DFT results

* bare, unpassivated NiSi(010) (space group No. 62, Pnma setting, b shortest), Ta atom (in F4Ta; bonded to 4 F, and to Si of the surface) of reacted TaF5 (split into F4Ta (on Si) and F (on Si)), coverage = 0.89/nm2: r²SCAN+rVV10 (remark: the thin slab distorts; the surface is metastable, as it has a lower form; other products may be lower) shortest Ta–F bond length 1.84 Å, max. Ta-F bond distance 2.16 Å, tantalum–silicon bond distance to the surface 2.52 Å, Δz above the uppermost heavy atom of the adsorbate-free surface 2.1 Å